First-principles data

LiAgMg2Pd(PO4)2(SO4) (C2/c) by r2SCAN+rVV10 → total magnetic moment per atom 0.00 μ_B/atom
lithium ditungstate (P2<sub>1</sub>/c, no. 14) by DFT-r2SCAN → total magnetic moment per atom 0.00 μ_B/atom
PbSn9O20 (P2/c) by r2SCAN+rVV10 → total magnetic moment per atom 0.00 μ_B/atom
SrPa<sub>2</sub>O<sub>6</sub> (P-31m, no. 162) by DFT-r2SCAN → total magnetic moment per atom 0.00 μ_B/atom
RbSr<sub>6</sub>InNb<sub>16</sub>O<sub>32</sub> (Pm, no. 6) by DFT-r2SCAN → total magnetic moment per atom 0.00 μ_B/atom
W<sub>16</sub>Mo<sub>15</sub>Ru (Immm, no. 71) by DFT (LDA) → total magnetic moment per atom 0.00 μ_B/atom
Sc2GaAlO6 (P21/c) by HSE06+D3 → total magnetic moment per atom 0.00 μ_B/atom
VNi (Pmm2) by DFT-r2SCAN (remark: the magnetic order is undecided) → total magnetic moment per atom 0.30 μ_B/atom